Simulation summary

O2 on H-terminated Si0.5Ge0.5(100)-(2×1), with one H per dimer atom (coverage 0.82 per nm², reacted: 2 of its O on 1 Si, inserted into a surface bond, and in the surface 1 Si-Si bond opened) was studied in r2SCAN+rVV10 (remark: not checked against measurements; one random arrangement of the alloy; other products may be lower), where its adsorption energy of the reacted state relative to the gas-phase molecule (negative if exothermic) equals -2.07 eV.
a parallel InSe bilayer along the AbbA BccB → AbbA CaaC sliding path (at -4% biaxial strain, sites lettered from the bottom, anions in capitals) was studied in rev-vdW-DF2 (remark: not checked against measurements; sensitive to the choice of valence shells), where its layer-layer binding energy equals 16.17 meV Å⁻², its barrier height along the sliding path equals 15.27 meV per unit cell, its interlayer sliding barrier per unit area equals 1.175 meV Å⁻² and its maximum lateral force per unit area during interlayer sliding equals 265 MPa.
Within optB88-vdW//r2SCAN+rVV10, the reaction O-H* + Mo(NMe2)4 → O-Mo(NMe2)3* + HNMe2 (Mo(NMe2)4 = tetrakis(dimethylamido)molybdenum) at a full inhibitor layer of bis(dimethylamino)dimethylsilane (bound by SiMe2(NMe2)2 + H* → SiC4H12N* + C2H7N; 1.8 per nm²), less one molecule per cell, on a-Al2O3 slab with 7.2 surface OH per nm² (1.11 nm² cell) (remark: not checked against measurements; an unconfirmed saddle; its electronic state is in doubt; one patch of a glass that a learned potential made; the slab has a lower form) is found to have an activation barrier from the adsorbed state of 0.59 eV.
Within PBE0-D3(BJ)//ωB97X-D3(BJ), dissociative ionization of gaseous HfH3Cl into HfH2Cl + H⁺ + 2 e⁻ by electron impact (remark: not checked against measurements) is found to have a thermochemical threshold at 0 K of 16.85 eV.
a slab model of the orthorhombic Pca21 ZrO2 (001) surface (free-standing, 2 cation layers) (polar axis c, with 2 H2O taken up on each face and 1 × (H⁺ taken off on the positive face and H⁺ added on the negative face) per 27 Å² cell) was studied in r2SCAN+rVV10 (remark: not checked against measurements), where its separation of cation layers 1 and 2 (layer 1 at the face with positive polarization charge) equals 2.531 Å.
Within LAK on r2SCAN geometries, an In atom (with a share of the trapped electrons; neighbours O at 2.00, 2.25 and 2.39 Å; nearest metal In at 2.85 Å; 1.54 Å from the defect) at an O vacancy (charge 0; the missing O was bonded to 2 In, 1 Ga and 1 Zn; nearest metals In at 1.5 Å, In at 1.7 Å, Ga at 2.3 Å, Zn at 2.9 Å and Ga at 3.4 Å) in amorphous In-Ga-Zn oxide (In:Ga:Zn = 3:1:2) (remark: such values missed their lab check, which had only other elements; a learned potential made the glass; includes a lasting rearrangement of the glass) is found to have a ¹¹⁵In C_Q of -571 MHz and an electric field gradient asymmetry parameter of 0.49.
Within r2SCAN+rVV10//rev-vdW-DF2, the reaction Ru(EtCp)(dmpd)* + O* → Ru(dmpd)* + cyclo[C(CH2CH3)(O)CHCHCHCH]* on Ru(0001) precovered with 5.0 O per nm² (1.59 nm² cell, dmpd: 2,4-dimethylpentadienyl) (remark: the same calculation in rev-vdW-DF2 missed its lab check on clean surfaces' barriers; a lower path, on which other bonds change too, may exist; DFT didn't follow the whole path; the clean surface's cell may differ in width; the clean surface's value is doubtful; it binds differently on the clean surface) is found to have a coverage-induced shift of the transition-state energy from its clean-surface value, both relative to the gas phase of 0.03 eV.
a slab model of the tetragonal HfO2 (100) surface (P42/nmc, free-standing, 8 cation layers) (indexed on a 3.6 × 3.6 × 5.2 Å cell, with 3 H2O taken up on each face per 37 Å² cell) was studied in r2SCAN+rVV10 (remark: not checked against measurements; it may have no barrier to the lower form; only metastable), where its cation interlayer distance d_1,2, counted from the surface and averaged over the two sides of the slab equals 1.501 Å, its cation interlayer distance d_2,3, counted from the surface and averaged over the two sides of the slab equals 1.979 Å, its cation interlayer distance d_3,4, counted from the surface and averaged over the two sides of the slab equals 1.683 Å and its cation interlayer distance d_4,5, counted from the surface and averaged over the two sides of the slab equals 1.870 Å.
dissociative ionization of gaseous HfF3(NH3) into HfF2(NH3) + F⁺ + 2 e⁻ by electron impact was studied in ωB97M-V//ωB97X-D3(BJ) (remark: not checked against measurements; the spin-orbit correction may lower a closed shell slightly too much), where its thermochemical threshold at 0 K equals 24.05 eV.
rhombohedral Al5Mo in R-3c was studied in RPBE + defect scattering theory (remark: not checked against measurements; this defect holds the excess only above a site fraction of about 9e-05 at 400 °C), where its residual resistivity per at.% of excess Mo, dilute limit, Mo antisites on the 18e Al site equals 100 micro-ohm cm.
A Hf atom (in C12H14Hf; bonded to 10 C, and to 2 O of the surface) of the adsorbed product of the step O-H* + O-Hf(MeCp)2(OMe)* → (O)2Hf(MeCp)2* + MeOH (earlier: Hf(MeCp)2Me(OMe) binds at O-H and loses Me as CH4) on amorphous SiO2 surface with OH at an areal density of 4.1 nm⁻² (coverage 0.69 per nm²) was studied in r2SCAN+rVV10 (remark: one small patch, and a learned potential made the glass; the surface is metastable, as it has a lower form; the product may have lower forms), where its d_min(Hf–C) equals 2.48 Å, its Hf-C bond length (max) equals 2.57 Å, its shortest Hf(adsorbate)–O(surface) bond length equals 2.01 Å, its maximum Hf–O bond distance to the substrate equals 2.04 Å and its height along the surface normal, measured from the adsorbate-free slab's topmost heavy atom equals 0.5 Å.
Within PW6B95-D3(BJ)//ωB97X-D3(BJ), the reactant complex of the gas-phase oxidative addition Ru(dmbd)(CO)2 + SiH2Cl2 → Ru(SiH2Cl)(dmbd)Cl(CO)2 (singlet; dmbd: 2,3-dimethylbutadiene) (remark: not checked against measurements) is found to have a relative enthalpy ΔH at 298 K (isolated reactants taken as zero) of -119.7 kJ mol⁻¹.
the gas-phase oxidative addition of CH4 to RhCl(PF3) to form RhH(CH3)Cl(PF3) was studied in CCSD(T)//ωB97X-D3(BJ) (remark: the same calculation in ωB97M-V missed its lab check on transition metals' reaction enthalpies), where its ΔHr(T = 298 K) equals -80.4 kJ mol⁻¹.
Within optB88-vdW//rev-vdW-DF2, CHCHCHC/NiSi(010) (Ni/Si-terminated, axis convention b < a < c) (remark: the same calculation in rev-vdW-DF2 missed its lab check; the surface itself rearranges) is found to have a formation energy with CH4(g) and H2(g) as reference states of 3.80 eV.
A free-standing (111) nanofilm (thickness 1.89 nm) of cubic Al3Sc in Pm-3m (8 atomic layers, with 3.5 F atoms/nm² adsorbed in an ordered layer on the top face) was studied in RPBE on rescaled r2SCAN geometries (remark: not checked against measurements), where its surface binding energy per adsorbed F atom with respect to ½ F2 (negative if favourable, not ZPE-corrected) equals -4.13 eV.
Within transition-state theory with Eckart tunneling on ωB97M-V//ωB97X-D3(BJ), the gas-phase reaction Al(CH3CH(CH3)O)(CH3)2 + Si(NH2)(OSiH3)3 → Al(NHSi(OSiH3)3)(CH3CH(CH3)O)(CH3) + CH4 (second reactant: a molecular model of an amino group on oxide; surface modeled: silicon oxynitride) (remark: not checked against measurements; overstated, as the saddle lies below the reactants) is found to have a log₁₀ reaction probability per collision (100 °C, high-pressure limit) of -9.6, a log₁₀ reaction probability per collision (200 °C, high-pressure limit) of -9.5, a log₁₀ reaction probability per collision (300 °C, high-pressure limit) of -9.4 and a log₁₀ reaction probability per collision (400 °C, high-pressure limit) of -9.3.
Within ωB97M-V//ωB97X-D3(BJ), the gas-phase reaction MoOCl4 + SiH(OSiH3)3 → MoH(OSi(OSiH3)3)Cl4 (second reactant: a molecular model of a hydride; surface modeled: silica) (remark: not checked against measurements) is found to have a singlet TS enthalpy relative to isolated reactants (T = 298 K) of 83.0 kJ mol⁻¹.
extra H atom at an interstitial site in an Pt(111)/a-Al2O3/Pt(111) sandwich (8.7 Å from the electrode's outer plane at interface 1, in the amorphous Al2O3, 9.9×10¹³ per cm²) was studied in r2SCAN (remark: one site in one model; includes a wider rearrangement of the stack; a lone defect's would differ; only one void was searched; not checked against measurements), where its defect formation energy at the electrode Fermi level, referenced to H2 molecules equals 0.32 eV.
the reaction of HCl with ZrF3–OZr(OH)3 (model compound for ZrO2) that cleaves the Zr–O linkage in aqueous solution (3 further explicit waters, etchant at 1 mol/L, its parts already together, a path on which the metal first binds the new group) was studied in ωB97M-V/SMD//B3LYP-D4 (remark: this method missed its lab check; the change with temperature is unreliable; the metal has fewer neighbors than in many solids, so may react far more easily than its film; the metal may hold too few waters; ωB97M-V's barriers on metals are below measured ones; forms with a further bridge, which can be much lower, were left out), where its Δ‡G at 80 °C (greatest increase from the reactants or any preceding local minimum, counting those off the path) equals 61.3 kJ mol⁻¹ and its log10(k_Eyring/s⁻¹) per bond at 80 °C with 1 mol/L pre-associated etchant equals 3.8.
wurtzite ZnO with Sr on 25% of the cation sites (stress-free, one quasi-random Zn36Sr12O48 cell) was studied in PBEsol (remark: the same calculation in r2SCAN+rVV10 missed its lab check), where its ε∞ perpendicular to c equals 4.54 and its extraordinary component of the high-frequency dielectric tensor, E ∥ c equals 4.58.
Within transition-state theory on rev-vdW-DF2//r2SCAN+rVV10, the reaction [C4H12NSi]* + Zr(NMe2)4 → NMe2* + [C4H12NSi]Zr(NMe2)3* (Zr(NMe2)4 = tetrakis(dimethylamido)zirconium) at a full inhibitor layer of bis(dimethylamino)dimethylsilane (bound by SiMe2(NMe2)2 → SiC4H12N* + C2H6N*; 1.3 per nm²) on bare W(110) surface (1.48 nm² cell, gas at 10 Pa) (remark: not checked against measurements; from a constrained structure, not a true saddle; with estimated vibrations) is found to have a log10 k_fwd (k_fwd in s⁻¹, adsorbed reactant) at 250 °C of -20.1.
Within HSE06, a F-for-As substitution in zinc-blende AlAs (charge +2, F relaxed off the site) is found to have a smallest eigenvalue of the on-site force-constant matrix of F of 2.8 eV/Å², an on-site force constant of F along the intermediate principal axis of 3.7 eV/Å² and an on-site spring constant k_max of fluorine in the direction of greatest stiffness of 5.9 eV/Å².
Cr adatom on free-standing monolayer 2H-WSe2 was studied in dielectric-dependent range-separated hybrid r2SCAN (remark: such values missed their lab check), where its (+/0) defect level above the top of the valence band equals 1.26 eV, its donor ionization energy (+/0) equals 1.31 eV and its absolute (+1/0) transition level (vacuum level = 0) equals -4.50 eV.
Within r2SCAN, an O atom (bonded to 1 Ga and 2 Zn; 2.64 Å from the defect) at interstitial H (charge +1; as a hydroxyl; nearest metals Zn at 2.4 Å, Zn at 2.5 Å, Zn at 2.7 Å, Ga at 2.9 Å and In at 2.9 Å) in non-crystalline In–Ga–Zn oxide with [In]:[Ga]:[Zn] = 1:3:6 (remark: not checked against measurements; a learned potential made the glass; without the cell's charged background, about 0.2 eV higher per unit of positive charge; with the core hole its sign may differ) is found to have an initial-state O 1s core-level binding energy shift relative to the O average in the defect-free film of -0.39 eV and an initial-state oxygen 1s core-electron binding energy minus that of the same atom without the defect of 0.03 eV.